{"compound": "monoclinic HfO₂(-111) hydroxylated to 2.3 bridged and 2.3 terminal OH groups/nm²", "system": "surface O atom (bonded to Hf, and to Si of the adsorbate; level with the adsorbate-free surface's top heavy atom) beside the adsorbed product of the step O-SiH2(NHtBu)* + H2O → O-SiH2(OH)* + tBuNH2 (earlier: SiH2(NHtBu)2 binds at O-H and loses NHtBu as tBuNH2), adsorbate coverage of 0.76 per nm²", "method": "r2SCAN+rVV10", "remark": "the product may have lower forms", "internuclear distance of the oxygen-hafnium bond [Å]": 2.02, "distance from surface O to the bonded Si atom of the adsorbate [Å]": 1.64}